Formula & Symmetry & System & Theory & Acoustic phonon contribution to electron resistivity (to the nearest 5%) [%] & Conduction-band density-of-states mass from the HSE06 band structure [mₑ] \\
\hline
CuBS₂ & I4̄2d, no. 122 & carriers: electrons & PBEsol, with HSE06's band energies & 30 & 0.43 \\